Crystal	System	Theory	Remark	Activation energy for diffusion [eV]
one additional S atom incorporated in an amorphous Ti35Al15N50 matrix	average over simulation cells, zero-point energy not included	DFT-r2SCAN	not checked against measurements; a site's energy may be too low, if the glass itself settled; the glass itself settled at a saddle, which makes this unsure; a most stable site has a host atom moved to another place, and a lower one may have been missed; an unconverged hop may be higher; the glass itself settled at a site, which makes this unsure; one hop may have a higher saddle; for H in metallic glasses such barriers are mostly above the measured ones; a learned potential made the glass	4.60
one additional Br atom incorporated in an amorphous Ti42Si8N50 matrix	average over simulation cells, zero-point energy not included	PBEsol on rescaled r2SCAN geometries	not checked against measurements; the glass itself settled at a site, which makes this unsure; a most stable site has a host atom moved to another place, and a lower one may have been missed; an unconverged hop may be higher; leaves out a cell with no converged saddle; for H in metallic glasses such barriers are mostly above the measured ones; a learned potential made the glass	4.47
one additional Cl atom incorporated in an amorphous Ti35Al15N50 matrix	average over simulation cells, zero-point energy not included	RPBE on rescaled r2SCAN geometries	not checked against measurements; the glass itself settled at a site, which makes this unsure; the glass itself settled at a saddle, which makes this unsure; a cell of the glass isn't fully settled; the settled glass's own saddles weren't calculated, which makes the barrier unsure; a most stable site has a host atom moved to another place, and a lower one may have been missed; one hop may have a higher saddle; an unconverged hop may be higher; leaves out a cell with no converged saddle; for H in metallic glasses such barriers are mostly above the measured ones; a learned potential made the glass	3.60
one additional Ar atom incorporated in an amorphous Ru50Ta50 matrix	in one cell, at the highest saddle of the easiest endless path, with nearby atoms Ru 2.32, Ta 2.34, Ru 2.39, Ta 2.70 Å away, without zero-point energy	RPBE on rescaled r2SCAN geometries	not checked against measurements; a most stable site has a host atom moved to another place, and a lower one may have been missed; for H in metallic glasses such barriers are mostly above the measured ones; a learned potential made the glass	2.39
one additional N atom incorporated in an amorphous Ta50Si20N30 matrix	in one cell, at the highest saddle of the easiest endless path, with nearby atoms Si 1.70, Si 1.78, Ta 2.11, Ta 2.19 Å away, without zero-point energy	PBEsol on rescaled r2SCAN geometries	not checked against measurements; the glass itself settled at a site, which makes this unsure; exchange with the host's own atoms wasn't searched, and may be easier; for H in metallic glasses such barriers are mostly above the measured ones; a learned potential made the glass	2.55
one additional H atom incorporated in an amorphous W36Si14N50 matrix	average over simulation cells, zero-point energy not included	RPBE on rescaled r2SCAN geometries	not checked against measurements; a site's energy may be too low, if the glass itself settled; for H in metallic glasses such barriers are mostly above the measured ones; a learned potential made the glass	1.64
one additional He atom incorporated in an amorphous Ti42Si8N50 matrix	single cell, highest saddle of the easiest percolating path, neighbours Ti 1.96, N 2.17, N 2.25 Å, no ZPE	PBEsol on rescaled r2SCAN geometries	not checked against measurements; a cell of the glass isn't fully settled; the settled glass's own saddles weren't calculated, which makes the barrier unsure; a most stable site has a host atom moved to another place, and a lower one may have been missed; for H in metallic glasses such barriers are mostly above the measured ones; a learned potential made the glass	1.44
one additional N atom incorporated in an amorphous TaC matrix	single supercell, highest TS on the easiest percolation path, d(Ta) = 1.91, 1.98, 2.00 Å, w/o ZPE	RPBE on rescaled r2SCAN geometries	not checked against measurements; the glass itself settled at a site, which makes this unsure; a cell of the glass isn't fully settled; the settled glass's own saddles weren't calculated, which makes the barrier unsure; a most stable site has a host atom moved to another place, and a lower one may have been missed; the chain of hops may not join up in DFT; for H in metallic glasses such barriers are mostly above the measured ones; a learned potential made the glass	3.85
an extra O atom in amorphous Ni50Zr50	mean over cells, without zero-point energy	RPBE on rescaled r2SCAN geometries	not checked against measurements; a site's energy may be too low, if the glass itself settled; a most stable site has a host atom moved to another place, and a lower one may have been missed; for H in metallic glasses such barriers are mostly above the measured ones; a learned potential made the glass	1.58
one additional S atom incorporated in an amorphous WSi2 matrix	in one cell, at the highest saddle of the easiest endless path, with nearby atoms Si 2.17, W 2.36, W 2.37, Si 2.45, W 2.78 Å away, without zero-point energy	DFT-r2SCAN	not checked against measurements; a most stable site has a host atom moved to another place, and a lower one may have been missed; for H in metallic glasses such barriers are mostly above the measured ones; a learned potential made the glass	3.08
an extra S atom in amorphous Ti35Si22N43	in one cell, at the highest saddle of the easiest endless path, with nearby atoms Ti 2.26, Ti 2.28, Ti 2.33, Ti 2.33, N 2.38, Ti 2.38 Å away, without zero-point energy	RPBE on rescaled r2SCAN geometries	not checked against measurements; a site's energy may be too low, if the glass itself settled; a most stable site has a host atom moved to another place, and a lower one may have been missed; for H in metallic glasses such barriers are mostly above the measured ones; a learned potential made the glass	3.48